Calculated properties

At the r2SCAN level, Ru₂GaB (Cmcm, orthorhombic) shows a nearest neighbours (Ru–B) of 2.16 Å and a nearest neighbours (Ga–B) of 2.36 Å.

According to r2SCAN, Sc₆Ni₂Cu (Immm, orthorhombic) has a nearest neighbours (Ni–Ni) of 2.27 Å, a nearest neighbours (Sc–Ni) of 2.55 Å and a nearest neighbours (Sc–Cu) of 2.76 Å.

At the r2SCAN+rVV10 level, PuBr3F (P1) shows a nearest neighbours (Pu–F) of 2.01 Å and a nearest neighbours (Pu–Br) of 2.65 Å.

According to r2SCAN+rVV10, Ba₅Ag₂N₂ (C2/m, monoclinic) has a nearest neighbours (Ba–N) of 2.41 Å and a nearest neighbours (Ag–Ag) of 2.74 Å.

According to r2SCAN, o-MAX ScMo₂AlC₂ has a nearest neighbours (Mo–C) of 2.11 Å, a nearest neighbours (Sc–C) of 2.28 Å and a nearest neighbours (Mo–Al) of 2.77 Å.

According to r2SCAN+U, Rb₂NaU₂O₇ (Cmcm, orthorhombic) has a nearest neighbours (U–O) of 1.96 Å, a nearest neighbours (Na–O) of 2.80 Å and a nearest neighbours (Rb–O) of 2.86 Å.

At the r2SCAN+rVV10 level, K₂YPuSe₄ (P2/m, monoclinic) shows a nearest neighbours (Y–Se) of 2.88 Å, a nearest neighbours (Pu–Se) of 2.93 Å and a nearest neighbours (K–Se) of 3.26 Å.

According to r2SCAN+U+rVV10, Fr₂MnI₄ (P2₁/m, monoclinic) has a nearest neighbours (Mn–I) of 2.69 Å and a nearest neighbours (Fr–I) of 3.84 Å.

At the r2SCAN+U+rVV10 level, Mn3In2Cl8 (C2/m) shows a nearest neighbours (Mn–Cl) of 2.51 Å and a nearest neighbours (In–Cl) of 2.98 Å.

At the r2SCAN+U level, Mg2MnSbO6 (P1) shows a nearest neighbours (Mn–O) of 1.91 Å, a nearest neighbours (Sb–O) of 1.93 Å and a nearest neighbours (Mg–O) of 2.00 Å.

According to r2SCAN, KNa2ZnF6 (P21/c) has a nearest neighbours (Zn–F) of 1.84 Å, a nearest neighbours (Na–F) of 2.25 Å and a nearest neighbours (K–F) of 2.46 Å.

According to r2SCAN, MgPdF₆ (P-31c, trigonal) has a nearest neighbours (Pd–F) of 1.92 Å and a nearest neighbours (Mg–F) of 2.00 Å.

According to r2SCAN, La₃Pt₂Zn₄ (C2/m, monoclinic) has a nearest neighbours (Zn–Zn) of 2.56 Å, a nearest neighbours (Pt–Zn) of 2.60 Å, a nearest neighbours (La–Pt) of 3.13 Å and a nearest neighbours (La–Zn) of 3.15 Å.

According to r2SCAN, Sr₄Rh₉Ga₅ (R-3m, rhombohedral) has a nearest neighbours (Rh–Ga) of 2.49 Å, a nearest neighbours (Sr–Rh) of 3.14 Å and a nearest neighbours (Sr–Ga) of 3.28 Å.

According to r2SCAN, TiBiSb (Ima2, orthorhombic) has a nearest neighbours (Ti–Ti) of 2.93 Å, a nearest neighbours (Ti–Sb) of 2.96 Å and a nearest neighbours (Ti–Bi) of 2.99 Å.

According to r2SCAN, Mg₂AsH (P2₁/m, monoclinic) has a nearest neighbours (Mg–H) of 1.80 Å and a nearest neighbours (Mg–As) of 2.63 Å.